First-principles data

Si(110)-H surface, reaction SiCl4(g) + H* → SiCl3* + HCl(g) (exchange with a surface group; the two bonds swap partners) at a surface Si atom, 1.25 nm² simulation cell by ωB97M-V//r2SCAN+rVV10 (remark: not checked against measurements) => activation barrier from the adsorbed state 3.07 eV, apparent barrier referenced to separated reactants 2.71 eV, reverse barrier height with respect to the products in their adsorbed state 2.21 eV, effective energy barrier including the desorption step (largest climb from any state to any later state) 3.07 eV
non-crystalline SiO₂ with 4.1 surface OH groups per square nanometer, reaction BuCCH → C6H9* + H* (by C-H scission, opening one of the surface's Si-O bonds; BuCCH = 1-hexyne), 1.45 nm² periodic slab model by rev-vdW-DF2//r2SCAN+rVV10 (remark: r2SCAN+rVV10 missed its lab check on barriers; a higher saddle may lie on the way; one patch of a glass that a learned potential made; the slab has a lower form) => E_a from the adsorbed state 2.17 eV, transition-state energy referenced to the reactants at infinite separation 1.28 eV
amorphous Al2O3 with 7.2 OH per nm², reaction C3H9OSi* + H* → C3H10OSi at a full inhibitor layer of (dimethylamino)trimethylsilane (bound by SiMe3(NMe2) + H* → SiC3H9* + C2H7N; 2.7 per nm²), 1.11 nm² cell by optB88-vdW//r2SCAN+rVV10 (remark: r2SCAN+rVV10 missed its lab check on layers' densities and losses; one patch of a glass that a learned potential made; the slab has a lower form) => E_a 0.50 eV, energy of reaction to the adsorbed products 0.38 eV, ΔE_rxn to the separated products 1.82 eV, ΔE_des (gaseous product) 1.43 eV
Ge(100)-(2×1), with one OH and one H on each dimer, and every OH on the same side of the row, reaction O-H* + WF6 → O-WF5* + HF (first ligand exchange), 1.28 nm² cell by HSE06-D3(BJ)//r2SCAN+rVV10 with a ωB97M-V cluster correction (remark: r2SCAN+rVV10 missed its lab check on barriers) => activation barrier from the adsorbed state 0.91 eV, apparent barrier referenced to separated reactants -0.02 eV, reverse barrier height with respect to the products in their adsorbed state 1.36 eV, effective energy barrier including the desorption step (largest climb from any state to any later state) 0.91 eV
amorphous Si₃N₄ with surface densities of 4.3 NH₂ and 4.3 NH per nm², reaction OctPO3H2 → C8H18O3P* + H* (by O-H scission, opening one of the surface's Si-N bonds; OctPO3H2 = octylphosphonic acid), 2.33 nm² periodic slab model by HSE06-D3(BJ)//r2SCAN+rVV10 (remark: r2SCAN+rVV10 missed its lab check on barriers; a higher saddle may lie on the way; its edge-sharing tetrahedra may be unusually reactive; one patch of a glass that a learned potential made; the slab has a lower form) => E_a from the adsorbed state 0.23 eV, transition-state energy referenced to the reactants at infinite separation -1.82 eV, maximum barrier from a local minimum on the reaction path 0.22 eV
clean (0001) surface of ruthenium, reaction Ta(NtBu)(NMe2)3 → Ta(NtBu)(NMe2)2* + NMe2* (Ta(NtBu)(NMe2)3 = (tert-butylimido)tris(dimethylamido)tantalum), 1.01 nm² periodic slab model by rev-vdW-DF2//r2SCAN+rVV10 (remark: r2SCAN+rVV10 missed its lab check on barriers; crowded by its periodic images) => E_a from the adsorbed state 0.37 eV, transition-state energy referenced to the reactants at infinite separation -2.91 eV
otherwise H-covered 4H-SiC(0001) with bilayer steps, reaction SiHCl3(g) → SiCl3* + H* (dissociative adsorption; SiCl3 goes to the C atom and H to the Si atom) at an atom of a step's edge and the lower terrace's nearest (bare C and bare Si), 2.62 nm² cell by r2SCAN+rVV10 (remark: this method missed its lab check on barriers) => activation barrier from the adsorbed state 0.21 eV, apparent barrier referenced to separated reactants -0.17 eV, activation energy for the back reaction 2.37 eV, max(E_j − E_i) over all states i and later states j of the reaction path 0.21 eV
clean (111) surface of platinum, reaction HfCl4 → HfCl3* + Cl*, 1.07 nm² periodic slab model by rev-vdW-DF2//r2SCAN+rVV10 (remark: r2SCAN+rVV10 missed its lab check on barriers; its electronic state is in doubt) => E_a from the adsorbed state 0.29 eV, transition-state energy referenced to the reactants at infinite separation -1.20 eV
clean Si(001)-(2×1) surface, reaction SiH3CH3(g) → SiH2CH3* + H* (dissociative adsorption; SiH2CH3 goes to the Ge atom and H to the Si atom) at the two atoms of one dimer (bare Si and bare Ge), 2.36 nm² simulation cell by RPBE//r2SCAN+rVV10 (remark: r2SCAN+rVV10 missed its lab check on barriers) => activation barrier from the adsorbed state 0.36 eV, apparent barrier referenced to separated reactants 0.40 eV, activation energy for the back reaction 1.68 eV, max(E_j − E_i) over all states i and later states j of the reaction path 0.40 eV
amorphous TiO2 with 4.1 OH per nm², reaction O-H* + MoCl5 → O-MoCl4* + HCl, 1.46 nm² cell by optB88-vdW//r2SCAN+rVV10 (remark: r2SCAN+rVV10 missed its lab check on barriers; includes a surface proton's move; one patch of a glass that a learned potential made) => E_a from the adsorbed state 0.49 eV
unpassivated monoclinic HfO₂(1̄11) surface, reaction Hf(NMe2)3* → Hf(NMe2)2* + NMe2* (further dissociation; following Hf(NMe2)4 → Hf(NMe2)3* + NMe2*; the grafted Hf is bonded to three O of the surface), 1.31 nm² simulation cell by r2SCAN+rVV10 (remark: not checked against measurements) => E_a 1.81 eV, activation energy for the back reaction 0.51 eV
clean Si₀.₂₅Ge₀.₇₅(001)-(2×1) surface, pseudomorphically strained to Si (−3.0% strain), reaction BH3(g) → BH2* + H* (dissociative adsorption) at the two atoms of one dimer (bare Si and bare Si), 2.36 nm² simulation cell by r2SCAN+rVV10 (remark: this method missed its lab check on barriers; one random arrangement of the alloy) => activation barrier from the adsorbed state 0.08 eV, apparent barrier referenced to separated reactants -2.03 eV, activation energy for the back reaction 0.04 eV